Calculated properties

[DFT-PBEsol] cubic La4IrCd6Sn6 (space group Im-3m): shear modulus G = 44 GPa, elastic modulus = 111 GPa
[r²SCAN+rVV10] tetragonal Cs3SiB11H2 (space group I4mm): shear modulus G = 29 GPa, elastic modulus = 73 GPa
[DFT-r2SCAN] monoclinic Ba4Ti3O10 (space group C2/c): shear modulus G = 24 GPa, elastic modulus = 63 GPa
[DFT-r2SCAN] double perovskite Sr2NdTaO6: shear modulus G = 69 GPa, elastic modulus = 178 GPa
[DFT-PBEsol] monoclinic Zr18O4N17 (space group C2/m): shear modulus G = 118 GPa, elastic modulus = 296 GPa
[DFT-r2SCAN] cubic Ca2Pd6B (space group Fm-3m): shear modulus G = 48.5 GPa, elastic modulus = 129 GPa
[DFT-r2SCAN] Nd2Se3 (space group Pnma): shear modulus G = 35 GPa, elastic modulus = 88 GPa
[r²SCAN+D4] tetragonal TaNi5Te2 (space group I4/mmm): shear modulus G = 35 GPa, elastic modulus = 85 GPa